First-principles data

Crystal; Space group; Case; Method; Remark; Result
rocksalt scandium bismuthide; Fm-3m; r2SCAN structure; HSE06; without dispersion, so weakly bound layers or chains may lie too far apart; ⟨v_F⟩ 7.59 ×10⁵ m/s
4H-silicon carbide; -; F incorporated on the C sublattice next to P incorporated on the Si sublattice, 4H polytype, charge 0, C1 symmetry, atom: the defect's P, with 3 C as neighbours; r2SCAN; -; "largest principal self-force constant with all other atoms frozen 25.4 eV/Å²; on-site force constant along the intermediate principal axis (all other atoms fixed) 20.4 eV/Å²; smallest eigenvalue of the on-site force-constant matrix with all other atoms held fixed 14.9 eV/Å²"